Calculated properties

Formula  Space group  Case  Theory  Remark  Result
LaPt2Si2  Cmme  Ga substituting for Si (5-fold site), 1 in 12  DFT (PBEsol)  -  length of lattice vector a 6.022 Å; b-axis lattice constant 6.086 Å; c-axis length 9.831 Å; avg. dopant–NN distance (5 neighbors) 2.573 Å; ΔV/V (per-atom volumes) 0.673 %
Si5C3Ge2  Cm  -  PW91  -  DOS near EF (about ±0.4 eV) 0.198 states/eV per atom
cubic cesium cadmium mercury fluoride Cs₂CdHgF₆  No. 225  neutral missing Cs atom (v_Cs), supercell size: 30 atoms, reference: pure elements  DFT-LDA  doubtful: it includes the strain energy of another functional's geometry  defect formation energy 6.34 eV
rhombohedral Al₂CS  No. 166  neutral missing C atom (v_C), 28-atom simulation cell  DFT (PBE)  -  DOS near EF (about ±0.4 eV) 0.159 states/eV per atom
monoclinic cadmium zinc mercury telluride Cd₂ZnHgTe₄  No. 8  -  Stillinger-Weber (force field)  -  volume per atom 32.4 Å³/atom
rhombohedral gold copper oxide AuCu₃O₂(0001)  No. 166  film 5.8 angstroms in thickness  DFT (PBEsol)  -  specific surface energy 0.46 J/m2
monoclinic Sn₂S₃Se  No. 8  neutral S-on-Se antisite (S_Se) (site 2 of 2), 24-atom simulation cell  r2SCAN+D3(BJ)  -  calculated max. energy gap near EF 1.454 eV; calculated energy gap between occupied and unoccupied states 1.454 eV
cubic beryllium iron cobalt silicide BeFeCoSi(110)  No. 216  film 7.5 angstroms in thickness  DFT (PBE)  doubtful: it includes the strain energy of another functional's geometry  specific surface energy 2.80 J/m2
orthorhombic SnGeO₄(010)  No. 65  film 13.1 angstroms in thickness  DFT (PBEsol)  -  IP 7.47 eV
tetragonal barium germanide Ba₅Ge₃  No. 130  neutral missing Ge atom (v_Ge) (next to 1 Ge), 32-atom simulation cell  DFT (PBEsol)  -  DOS near EF (about ±0.4 eV) 0.646 states/eV per atom
TaRu2Al  P4/mmm  Pt substituting for Ru, 1 in 16  SCAN  -  DOS near EF (about ±0.4 eV) 0.337 states/eV per atom
BiSbTe3  R3m  sheet, 1 layer  HSE06@PBE  doubtful  EA 4.07 eV
tetragonal zirconium titanium nitride ZrTi₂N₃  No. 139  -  DFT (PBE)  -  DOS near EF (about ±0.4 eV) 0.414 states/eV per atom
monoclinic MnFe₅ intermetallic  No. 10  (100) surface plane, film 9.6 angstroms in thickness  DFT (PBEsol)  doubtful  specific surface energy 3.13 J/m2
cubic scandium aluminum nitride Sc₃AlN₄  No. 221  -  r2SCAN meta-GGA  -  volume per atom 10.8 Å³/atom
monoclinic hafnium zirconium sulfide HfZrS₄  No. 12  -  r2SCAN+D3(BJ)  -  volume per atom 22.4 Å³/atom